Simulation summary

Compound & Space group & Theory & Remark & K$_0$ [GPa] \\
\hline
MnFe$_3$ & I4/mmm & PBEsol & doubtful & 231 \\